Computed values

DD-RSH-CAM run on indium niobate (Pnc2) finished: calculated band gap Eg = 6.0 eV
HSE06 run on Pb3Be2S5 (R-3m) finished: calculated band gap Eg = 0.0 eV
r2SCAN run on Pb7Se5Te2 (R-3m) finished: calculated band gap Eg = 0.7 eV
HSE06 run on barium carbonate (R3m), (0001)-plane biaxial strain: +0.5% finished: calculated band gap Eg = 6.3 eV